Simulation summary

intermetallic Ir2RhAl3 (space group Cmmm) by optB88-vdW → mean atomic volume 13.7 A^3/atom
hafnium cobalt nickel silicide HfCoNiSi3 (space group R3m), -0.5% biaxial strain in the (0001) plane by TM → mean atomic volume 14.2 A^3/atom
Ca2Pt2Ga (space group C2/m) by PBEsol → mean atomic volume 20.7 A^3/atom
intermetallic TiPdSn (space group P63/mmc) by LAK → mean atomic volume 18.3 A^3/atom